Simulation summary

| Crystal | System | Theory | Remark | Quadrupole coupling C_Q of ¹⁷O [MHz] |
|---|---|---|---|---|
| a-InGaZnO₄ (cooling rate 3 K/ps) | O atom (bonded to 2 In and 1 Zn; 2.70 Å from the defect) at an O vacancy holding one H (charge -1; as H on metal; the missing O was bonded to 2 In and 1 Ga; nearest metals Ga at 1.7 Å, In at 1.8 Å, In at 2.2 Å, Ga at 3.3 Å and Zn at 3.5 Å) | HSE06 on r2SCAN geometries | such values missed their lab check; a learned potential made the glass; it may ionize in a larger cell; metals trap two of the electrons, and in HSE06 such forms are almost never as stable as charge +1; the sign means little, as η is near 1 | -3.77 |